Calculated properties

In the lab, Mn3Si (Fm-3m) shows an ordered moment of 1.72 μB (DO3, for Mn, B site). Calculations on Mn3Si (Fm-3m) with AM05 (remark: doubtful) yield a density of states within about 0.4 eV of the Fermi level of 0.986 states/eV per atom, a spin polarisation near the Fermi level of 64.17 % and a largest spin moment on one atom of 2.222 μB.
Calculations on W replacing Sc in intermetallic YSc2Pt9 (#123) (1/4 substitution) with DFT (PBEsol) yield a substitution energy of 2.72 eV.
Calculations on the (110) surface of TiNb3 (Fm-3m) (9.2 Å film) with DFT (r2SCAN) yield a work function of 4.53 eV.
Calculations on Pb replacing Mg in intermetallic MgTi2Sn (#123) (1/8 substitution) with hybrid DFT (HSE06) yield a substitution energy of 0.24 eV.
Calculations on a (110)-oriented intermetallic MgW4Ir5 surface (#123) (3.9 Å slab) with DFT (r2SCAN) yield a density of states within about 0.2 eV of the Fermi level of 0.855 states/eV per atom.
With hybrid DFT (HSE06), we obtain for a (110)-oriented intermetallic Fe3Co3Pt2Ni2 surface (#99) (7.9 Å slab) a density of states within about 0.2 eV of the Fermi level of 0.262 states/eV per atom, a spin polarisation near the Fermi level of -3.29 % and a largest spin moment on one atom of 3.348 μB.
With DFT (PBEsol), we obtain for a (100)-oriented intermetallic TiTa surface (#129) (8.2 Å slab) a surface energy of 2.18 J/m2.
Calculations on K3Ag3Os3I2Cl16 (#1) (dopants far apart) with DFT (PBEsol) yield a lattice constant a of 9.288 Å, a lattice constant b of 9.308 Å, a lattice constant c of 9.807 Å and a shortest distance between the two I atoms of 4.527 Å.